DFT results

Ba2LaTaO6 (C2/m), -3% biaxial strain in the (001) plane / r2SCAN+D3(BJ) / frequency of the lowest Γ-point optical mode (negative values denote imaginary frequencies) 97.37 cm^-1 / average ε∞ 4.362 / long-wavelength index of refraction (isotropic average) 2.089
Al4Ga (I4/m), on the lattice of Al4Si / DFT (LDA) / frequency of the lowest Γ-point optical mode (negative values denote imaginary frequencies) 146.3 cm^-1